Simulation summary

Within HSE06, Ir5LiAl4 (P4/mmm) is found to have a computed VBM–CBM gap of 0.0 eV.
Within r2SCAN+SOC, Au5Al3 (Cmmm) is found to have a computed VBM–CBM gap of 0.0 eV.
BaMgAu2Al2 (P-3m1) was studied in r2SCAN+SOC, where its computed VBM–CBM gap equals 0.0 eV.
Within DD-r2SCANH, ordered Ba0.5Ca0.5S (R-3m) (+0.8% biaxial strain parallel to (0001)) is found to have a computed VBM–CBM gap of 3.8 eV.